DFT results

zinc blende GeSi in F-43m, cubic, Sb_Si–F_i pair, an ordered alloy, charge 0, Cs symmetry, local vibrational mode: the highest of 5 found about its light atoms, mostly of atoms other than the defect's F
functional: PBEsol at r2SCAN's lattice
remark: the defect has a further local mode, which wasn't calculated
harmonic wavenumber (64-site cell, one k-point): 421 cm-1

V_O carrying 2 extra H atoms near the Si4O5N2/Si(001) heterointerface, depth in a-Si4O5N2 = 4.7 Å, relative to interface 1
functional: HSE06
remark: one site in one model; the passivant doesn't stay bonded at the defect; the defect moves or rebonds away from this site; its rebonding leaves an atom further out short of a bond; this method missed its lab check
isotropic Si-29 hyperfine coupling of the atom with the most spin (charge state +3): -1081.7 MHz

amorphous InGaZnO4 of low density (5.24 g/cm³), H atom (neighbours Zn at 1.54 Å (which has 3 O), In at 2.31 Å (6 O); nearest O at 2.47 and 2.55 Å) at an O vacancy with one H 4.1 Å away (charge 0; as H on metal; the missing O was bonded to 2 In and 1 Zn; the metals nearest to the vacant site are In at 1.8 Å, In at 1.9 Å, Zn at 2.2 Å, Zn at 2.5 Å and In at 3.5 Å)
functional: r2SCAN
remark: a learned potential made the glass; this form is never the stable one in HSE06
net s spin on the atom (in its PAW sphere): 0.003 electrons

amorphous 2:3:1 indium-gallium-zinc oxide, Ga atom (bonded to 4 O; 3.27 Å from the defect) at an O vacancy holding two H (charge 0; as two H on metals; the missing O was bonded to 1 In and 2 Ga; nearest metals In at 1.9 Å, Ga at 2.0 Å, Ga at 2.5 Å, Ga at 3.2 Å and Ga at 3.6 Å)
functional: HSE06 on r2SCAN geometries
remark: such values missed their lab check; a learned potential made the glass; includes a lasting rearrangement of the glass
quadrupole coupling C_Q of ⁷¹Ga: 21.3 MHz